Simulation summary

With r2SCAN+rVV10, we obtain for an O atom (in C7H12NOZr; bonded to H and Zr; accepting an H bond from O, donating an H bond to O) of the adsorbed product of the step O-Zr(C5H5)(NMe2)2* + H2O → O-Zr(C5H5)(NMe2)(OH)* + HNMe2 (earlier: ZrCp(NMe2)3 binds at O-H and loses NMe2 as HNMe2) on α-cristobalite SiO2 (101) with silanol number αOH = 4.9 nm⁻² (single silanols) (θ = 0.61 nm⁻²) (remark: the product may have lower forms) a bond length O-H of 0.97 Å, a bond length O-Zr of 1.97 Å, a hydrogen-bond length from H to its acceptor (accepted from O) of 1.70 Å, a hydrogen-bond length from H to its acceptor (donated to O) of 2.00 Å and a height above the adsorbate-free surface's top heavy atom of 1.2 Å.